r2SCAN+rVV10 predicts that C8H14N18 in P2_1/c has an average volume of carbon atoms by Bader partitioning of 9.3 Å³, an average volume of hydrogen atoms by Bader partitioning of 4.6 Å³ and an average volume of nitrogen atoms by Bader partitioning of 12.9 Å³.
DFT-r2SCAN predicts that Cu3Ag in R-3m has a plasma frequency of 8.74 eV, a Fermi-surface rms average of vF of 11.8 ×10⁵ m/s, an interconnect figure of merit ρλ of 7.69 ×10⁻¹⁶ Ω m², a min. plasma freq. of 8.36 eV, a maximum plasma frequency of 8.92 eV and a resistivity–mean free path product along the best axis of 7.30 ×10⁻¹⁶ Ω m².
r2SCAN+rVV10 gives SrSb2F12 in C2 a Pugh ratio (K/G) of 2.90, a longitudinal wave speed cL of 2.42 km s⁻¹, a S-wave velocity VS of 1.18 km s⁻¹, an average elastic wave velocity vm of 1.32 km s⁻¹, a Debye temperature of 160 K and a minimum lattice thermal conductivity of 0.44 W/(m·K).
r2SCAN+rVV10 predicts that Na3InU3Se8 in R-3m has a bandgap calculated with spin–orbit coupling (SOC) of 0.00 eV.